Computed values

[DFT-r2SCAN] Σ79 (10 7 3)[-111] symmetric tilt grain boundary in fcc Cu (remark: this method missed its lab check): EGB = 0.979 J/m2, area-normalised excess volume = 0.29 Å
[DFT-r2SCAN] asymmetric 70° boundary between (10 -6 -4 1)- and (8 -6 -2 -9)-terminated grains of hcp Ru (remark: not checked against measurements): EGB = 2.21 J/m2
[RPBE] Σ11 (332)[1-10] symmetric tilt grain boundary in rock-salt TiN (remark: not checked against measurements): EGB = 1.964 J/m2
[RPBE] the Σ21 (541)[-111] symmetric tilt grain boundary in fcc Ir (remark: the same calculation in r2SCAN missed its lab check): EGB = 1.722 J/m2
[DFT-r2SCAN] Σ73 (1 1 12)[1-10] symmetric tilt grain boundary in bcc W (remark: this method missed its lab check): EGB = 2.131 J/m2, area-normalised excess volume = 0.21 Å
[RPBE] the Σ9 (221)[1-10] symmetric tilt grain boundary in bcc Mo (remark: the same calculation in r2SCAN missed its lab check): EGB = 2.015 J/m2
[RPBE] the Σ57 (227)[1-10] symmetric tilt grain boundary in fcc Rh (remark: the same calculation in r2SCAN missed its lab check): EGB = 1.050 J/m2
[DFT-r2SCAN] Σ3 (77-5)/(-1 -1 11)[1-10] asymmetric tilt grain boundary in fcc Al (remark: this method missed its lab check): EGB = 0.5 J/m2, area-normalised excess volume = 0.29 Å